Calculated properties

## bare Si(100) in the p(2×2) buckled-dimer reconstruction, O atom (in CO; bonded to C) of reacted Mo(CO)6 (split into C5MoO5 (on Si) and CO (on Si)), coverage 0.85 per nm²
r2SCAN ΔSCF on r2SCAN+rVV10 geometries results
remark: its lab check passed, but had no case like this; other products may be lower; less sure, as electrons probably drifted into a level that the hole pulls down
core-level O 1s binding energy (from the vacuum level of the adsorbate-free surface, calibrated to one measured line): 538.51 eV

## clean C54-TiSi2(001) surface, reaction Ru(acac)2(CO)2 → Ru(acac)(CO)2* + acac* (with further changes of bonds; Ru(acac)2(CO)2 = bis(acetylacetonato)dicarbonylruthenium), 1.57 nm² cell
r2SCAN+rVV10 results
remark: crowded by its periodic images; other bonds change too; the slab has a lower form
Ru-O distance at the transition state (a bond that the reaction breaks, shorter of two): 2.23 Å
Ru-O distance at the transition state (a bond that the reaction breaks, longer of two): 3.33 Å
lower bound on the transition state's imaginary frequency: 34 cm-1
zero-point correction to the transition-state energy (relative to the separated reactants): -0.09 eV

## elementary step AlH2F* + * → AlHF* + H* on Al3Ta(110) with Al termination
harmonic transition-state theory on optB88-vdW//rev-vdW-DF2 results
remark: the same calculation in rev-vdW-DF2 missed its lab check on barriers
log10 of the forward rate constant in s⁻¹ (200 °C): 6.4
log10 of the forward rate constant in s⁻¹ (300 °C): 7.7
log10 of the forward rate constant in s⁻¹ (400 °C): 8.7
log10 of the reaction probability per collision from the gas (300 °C): 0.0

## gas-phase dissociative ionization e⁻ + MoOCl(OtBu) → MoOCl + OtBu⁺ (rearranged) + 2 e⁻
ωB97M-V//ωB97X-D3(BJ) results
remark: not checked against measurements
thermochemical threshold energy at 0 K: 10.07 eV

## H at the asymmetric 52.2° grain boundary (3 -4 0)/(2 -11 10) (Σ75) in fcc Rh, lowest arrangement found, 3.69 solute atoms per nm²
PBEsol results
remark: not checked against measurements
segregation energy from its most stable site in bulk Rh (negative if bound) (mean per solute atom): -0.34 eV

## benzotriazole adsorbed on Ru(0001), with a full layer of H in fcc hollows, coverage 0.99 per nm², intact
vdW-DF2 results
remark: not checked against measurements
adsorption energy (negative if bound): -0.60 eV

## clean (001) surface of monoclinic WO3, ordered monolayer of the thiol C11H22S (R-SH → RS* + H*, R = undec-10-enyl, H* on a surface anion), 3.69 molecules per nm², 2 per cell
BEEF-vdW on rev-vdW-DF2 geometries results
remark: this kind of calculation missed its lab check; such changes were mostly too negative; protons moved, so the layer isn't quite the equation's product
change in work function on coating (the step in the vacuum level, with no band bending): -1.69 eV

## amorphous SiO2 with 4.1×10¹⁴ OH/cm², MoO2Br2 adsorbed on a full inhibitor layer of bis(dimethylamino)dimethylsilane (bound by SiMe2(NMe2)2 + H* → SiC4H12N* + C2H7N; 2.1 per nm²), 1.45 nm² cell
r2SCAN+rVV10 results
remark: one patch of a glass that a learned potential made; the slab has a lower form
shortest distance from the molecule's Mo to an inhibitor's N: 2.38 Å
height of the precursor's Mo above the undisturbed layer's top heavy atom: 1.9 Å
net Bader charge of the adsorbed molecule: -0.20 e

## TiOBr2 → TiBr2 + O (gas phase)
CCSD(T)//ωB97X-D3(BJ) results
remark: not checked against measurements; some of this molecule's thresholds have a large triples correction
bond dissociation energy at 0 K: 6.82 eV

## gas-phase dissociative ionization e⁻ + ZnMe(SH) → Zn(SH)⁺ + CH3 + 2 e⁻
ωB97M-V//ωB97X-D3(BJ) results
remark: not checked against measurements
thermochemical threshold energy at 0 K: 11.27 eV

## BN (F-43m), P on B's site, charge +2, no free-carrier scattering, 1e20 defects/cm³
r2SCAN + T-matrix and Boltzmann transport results
remark: this method missed its lab check on dopants that give free carriers; the defect's scattering is probably a little low
mean phonon-defect scattering rate from the force-constant change alone (3 THz): 0.011 ns⁻¹
mean phonon-defect scattering rate from the force-constant change alone (4 THz): 0.040 ns⁻¹
mean phonon-defect scattering rate from the force-constant change alone (6 THz): 0.24 ns⁻¹
mean phonon-defect scattering rate from the force-constant change alone (8 THz): 0.81 ns⁻¹
mean phonon-defect scattering rate from the force-constant change alone (12 THz): 3.5 ns⁻¹
mean phonon-defect scattering rate from the force-constant change alone (16 THz): 14 ns⁻¹

## solid MgF2 (P42/mnm), etch reaction MgF2(s) + HI(g) → MgFI(g) + HF(g)
r2SCAN+rVV10 results
overall reaction energy per atom removed: 4.08 eV

## layered hexagonal AlN alloyed with Er (41.7% of the cation sublattice), flat layers imposed, stress-free, one quasi-random Al28Er20N48 cell
HSE06 on r2SCAN+rVV10 geometries results
remark: not checked against measurements
energy relative to the wurtzite phase: 153.2 meV per formula unit

## otherwise clean Si(001)-(2×1) with the first atom dimerised to one Sb atom, reaction Cl* + H* → HCl(g) (recombinative desorption) at neighbouring atoms of two dimers in one row (Si-Cl and Si-H), 2.36 nm² cell
HSE06-D3(BJ)//r2SCAN+rVV10 results
remark: r2SCAN+rVV10 missed its lab check on barriers; the saddle may be that of another motion
activation barrier: 2.66 eV
reverse barrier (from an intermediate): 0.16 eV
overall barrier (largest rise from any state to a later one, desorption included): 2.94 eV

## gas-phase dissociation InH2(hmds) → InH(hmds) + H, hmds: bis(trimethylsilyl)amido
B2GP-PLYP-D3(BJ)//ωB97X-D3(BJ) results
remark: not checked against measurements
bond dissociation energy at 0 K: 2.87 eV

## palladium silicide (P-62m), vacancy on the Pd sublattice
RPBE results
remark: the same calculation in r2SCAN missed its lab check on diffusion in compounds; the crystal distorts easily, so it may depend on the cell
effective formation energy (stoichiometric crystal at 300 °C): 0.82 eV

## amorphous InGaZnO4 of low density (5.53 g/cm³), Zn atom (bonded to 4 O; 2.69 Å from the defect) at interstitial H (charge +1; as a hydroxyl; nearest metals In at 2.6 Å, Zn at 2.7 Å, In at 2.8 Å, Ga at 3.0 Å and In at 3.1 Å)
LAK on r2SCAN geometries results
remark: such values missed their lab check; a learned potential made the glass; the sign means little, as η is near 1
quadrupole coupling C_Q of ⁶⁷Zn: 12.5 MHz

## rearranged, otherwise clean β-Ga2O3(010) slab with HBr adsorbed at an areal density of 2.9 nm⁻², 1.37 nm² cell
r2SCAN+rVV10 results
mean Bader charge before the modification (surface Ga bonded to 1 Br of the added atoms): 1.90 e
mean Bader charge after the modification (surface Ga bonded to 1 Br of the added atoms): 1.86 e
mean length of the intact back bonds to O before the modification (surface Ga bonded to 1 Br of the added atoms): 1.875 Å
mean length of the intact back bonds to O after the modification (surface Ga bonded to 1 Br of the added atoms): 1.974 Å

## an isolated pair of neutral Sb and I atoms, lowest electronic state found, relative to the separate atoms
scalar-relativistic CCSD(T) results
remark: not checked against measurements
interaction energy (0.8 Å apart): 785.0 eV
interaction energy (0.9 Å apart): 500.3 eV
interaction energy (1 Å apart): 319.4 eV
interaction energy (1.1 Å apart): 207.5 eV
interaction energy (1.2 Å apart): 137.9 eV
interaction energy (1.3 Å apart): 93.48 eV

## the gas-phase reaction InCl3(OH2) → InCl3 + H2O
PBE0-D3(BJ) results
remark: this method missed its lab check
bond dissociation enthalpy at 298 K: 75.3 kJ/mol
reaction entropy at 298 K and 1 bar: 121 J/(mol K)

## the gas-phase ion-pair formation e⁻ + ZnHF → ZnF⁺ + H⁻ + e⁻
r2SCAN-D4//ωB97X-D3(BJ) results
remark: not checked against measurements
thermochemical threshold energy at 0 K: 12.39 eV

## Si–O bond cleavage in Si(OSiH3)3-OH (a cluster model of SiO2) by aqueous NH2OH attacking through its O atom, 3 further explicit waters, etchant at 1 mol/L, associative path
PBE0-D3(BJ)/SMD//B3LYP-D4 results
remark: this method missed its lab check; the change with temperature is unreliable
log10 of the Eyring rate per bond in s⁻¹ (80 °C, 1 mol/L of etchant): -1.1

## Zr2Al2O7 glass, reaction Al-O + NH3 → Al-NH2 + H-O of one molecule with one Al-O bond, at one 1.96 Å bond picked as typical, with the attacked Al bonded to 5 O, and the leaving O to 1 Al and 2 Zr at angles of 102° and 139° to the bond
PBE0-D3(BJ) on r2SCAN+rVV10 geometries results
remark: a learned potential made the glass
calculated gap of the cell at Γ (before the molecule comes): 5.81 eV
calculated gap of the cell at Γ (with the molecule beside it, before it reacts): 5.75 eV

## combined attack of H3PO4(aq) and H3O⁺(aq) that cleaves the Si–N bond in silicon nitride modeled as the cluster Si(NH2)3-N(SiH3)2, 3 further explicit waters, etchant at 1 mol/L, its parts already together, associative path
ωB97M-V/SMD//B3LYP-D4 results
remark: this method missed its lab check
electronic energy of the reactant complex relative to the separated reactants: -97.0 kJ/mol
electronic energy of the first transition state relative to the separated reactants (Si-O forms): -92.2 kJ/mol
electronic energy of the first intermediate relative to the separated reactants (adduct): -175.4 kJ/mol
electronic energy of the second transition state relative to the separated reactants (H transfer): -153.3 kJ/mol
electronic energy of the second intermediate relative to the separated reactants (adduct): -162.9 kJ/mol
electronic energy of the third transition state relative to the separated reactants (Si-O forms): -160.5 kJ/mol